TPSS gives Ba2MgWS6 (Fm-3m) an average DOS within approximately ±0.2 eV of the Fermi level of 0.227 states/eV per atom. DFT (PBE) gives the La-Rh-Ga compound LaRhGa3 (I4mm, No. 107) an average DOS within approximately ±0.2 eV of the Fermi level of 0.630 states/eV per atom. WC gives the Li-Ag-In compound Li2AgIn (F-43m, No. 216) an average DOS within approximately ±0.2 eV of the Fermi level of 0.316 states/eV per atom and a mean magnitude of the group velocity on the Fermi surface of 10.48 10⁵ m/s. DFT (PBEsol) gives rock salt scandium arsenide (Fm-3m, No. 225) an average DOS within approximately ±0.2 eV of the Fermi level of 0.138 states/eV per atom, an arithmetic mean of the Voigt and Reuss shear moduli of 57.75 GPa, a Hill-averaged Young's modulus of 143.6 GPa, an elastic stiffness constant C11 of 214.9 GPa, an elastic stiffness constant C12 of 32.23 GPa and an elastic stiffness constant C44 of 42.13 GPa. revPBE gives the tungsten vanadium carbide WVC2 (P-3m1, No. 164) an average DOS within approximately ±0.2 eV of the Fermi level of 0.664 states/eV per atom and a mean magnitude of the group velocity on the Fermi surface of 3.261 10⁵ m/s. DFT (r2SCAN) gives the Ru-Rh compound RuRh (R-3m, No. 166) an average DOS within approximately ±0.2 eV of the Fermi level of 0.976 states/eV per atom, a mean magnitude of the group velocity on the Fermi surface of 6.387 10⁵ m/s, an orientationally averaged unscreened plasma frequency of 9.444 eV, a Drude ħω_p (ab-plane component) of 9.713 eV, a ħω_p,c of 8.881 eV and an orientationally averaged ρλ figure of merit of 4.106 10⁻¹⁶ Ω m². DFT-LDA predicts that L12 ScAl3 (Pm-3m) (-4.5% biaxial strain in the (110) plane, other dimensions held) has an average DOS within approximately ±0.2 eV of the Fermi level of 0.290 states/eV per atom, a mean magnitude of the group velocity on the Fermi surface of 7.587 10⁵ m/s, an E_strain of 57.55 meV/atom and an average in-plane stress (tensile positive) of -13.88 GPa. PBEsol+SOC gives cadmium selenide (Fm-3m, No. 225) (remark: doubtful) an average DOS within approximately ±0.2 eV of the Fermi level of 0.209 states/eV per atom. DFT (PBEsol) predicts that antiperovskite La3InN (Pm-3m, No. 221) has an average DOS within approximately ±0.2 eV of the Fermi level of 0.521 states/eV per atom, an arithmetic mean of the Voigt and Reuss shear moduli of 45.29 GPa, a Hill-averaged Young's modulus of 112.3 GPa, an elastic stiffness constant C11 of 142.4 GPa, an elastic stiffness constant C12 of 36.83 GPa and an elastic stiffness constant C44 of 40.88 GPa. r²SCAN+SOC gives tetragonal cesium superoxide (+2% (110) biaxial strain) an average DOS within approximately ±0.2 eV of the Fermi level of 2.237 states/eV per atom and a mean magnitude of the group velocity on the Fermi surface of 0.830 10⁵ m/s. WC+SOC gives the Cu-Rh-Pt compound Cu2RhPt (I4/mmm, No. 139) (at the lattice parameters of Ru2RhPt) an average DOS within approximately ±0.2 eV of the Fermi level of 1.408 states/eV per atom and a mean magnitude of the group velocity on the Fermi surface of 2.498 10⁵ m/s. DFT (PBEsol) predicts that CrB-type calcium monosilicide (Cmcm, No. 63) has an average DOS within approximately ±0.2 eV of the Fermi level of 0.463 states/eV per atom, a mean magnitude of the group velocity on the Fermi surface of 3.733 10⁵ m/s, an orientationally averaged unscreened plasma frequency of 3.000 eV and an orientationally averaged ρλ figure of merit of 24.68 10⁻¹⁶ Ω m². DFT-LDA predicts that the ruthenium niobium nitride RuNbN (P4/nmm, No. 129) has an average DOS within approximately ±0.2 eV of the Fermi level of 0.727 states/eV per atom. DFT-LDA gives rock salt scandium monosulfide (Fm-3m, No. 225) an average DOS within approximately ±0.2 eV of the Fermi level of 0.479 states/eV per atom and a mean magnitude of the group velocity on the Fermi surface of 7.839 10⁵ m/s. DFT (r2SCAN) gives the Ta-Ru-Rh-Al compound TaRuRhAl (P4mm, No. 99) an average DOS within approximately ±0.2 eV of the Fermi level of 0.551 states/eV per atom, a mean magnitude of the group velocity on the Fermi surface of 4.573 10⁵ m/s, an orientationally averaged unscreened plasma frequency of 4.990 eV, a Drude ħω_p (ab-plane component) of 4.859 eV, a ħω_p,c of 5.242 eV and an orientationally averaged ρλ figure of merit of 10.59 10⁻¹⁶ Ω m². DFT (r2SCAN) predicts that the Pt-Cu-Al compound PtCuAl4 (I422, No. 97) has an average DOS within approximately ±0.2 eV of the Fermi level of 0.362 states/eV per atom, an orientationally averaged unscreened plasma frequency of 6.943 eV, a Drude ħω_p (ab-plane component) of 7.197 eV, a ħω_p,c of 6.405 eV, an orientationally averaged ρλ figure of merit of 9.771 10⁻¹⁶ Ω m² and a ρ0λ within the basal plane of 9.502 10⁻¹⁶ Ω m².